DFT results

When Sc3Te2S2 (R-3m) is calculated with r2SCAN+rVV10, the elastic shear modulus is 30 GPa and the modulus of elasticity is 73 GPa. We ran r2SCAN+rVV10 on MgCuO₂ (Cmme) and found that its largest atomic magnetic moment is 0.55 μB, its magnetization is 0.00 T and its min(E_non-FM) − E_FM is -96 meV per magnetic atom. When a (001) slab of GaPt₄Ni₃ (I4/mmm) is calculated with DFT-LDA, the electron work function is 4.83 eV. We ran rev-vdW-DF2 on 2H-NbTe₂ and found that its formation enthalpy is -0.43 eV/atom.